Crystal  Space group  System  Theory  Result
orthorhombic CuAl2Sn2P5  P21212, no. 18  -  r2SCAN+rVV10  magnetic moment 0.00 μB per atom
rhombohedral Ce2Fe6Be11  R-3m, no. 166  compare: mixture  PBEsol  PBEsol band gap 0.00 eV
triclinic Fe2Al2Si3  P1, no. 1  -  r2SCAN  magnetic moment 0.00 μB per atom
monoclinic TiMoO4F2  Pm, no. 6  -  r2SCAN+rVV10  shear elastic modulus 50 GPa; modulus of elasticity 118 GPa